First-principles data

When SrRu$_2$Al$_2$B in P4/mmm is calculated with r2SCAN, the shear modulus is 84.8 GPa, the Young's modulus is 204 GPa, the Poisson ratio is 0.20, the density is 5.76 g/cm³, the hydrostatic bulk modulus is 106 GPa and the universal anisotropy index is 0.56.
We ran r2SCAN on PrPtSn in P$\bar{6}$2m (remark: metallic, and in good metals electrons carry most of the heat) and found that its bulk over shear modulus is 2.08, its longitudinal sound speed is 4.04 km/s, its transverse sound speed is 2.18 km/s, its mean sound speed is 2.44 km/s, its Debye temperature is 254 K and its minimum lattice thermal conductivity is 0.57 W/(m K).
When Mg$_3$AgBi in P2$_1$/m is calculated with r2SCAN, the colour CIELAB (L*) is 82, the colour CIELAB (a*) is 0.00, the colour CIELAB (b*) is -2 and the colour CIELAB (C*) is 2.
We ran r2SCAN on YNiAl in P$\bar{6}$2m and found that its bulk modulus is 99 GPa.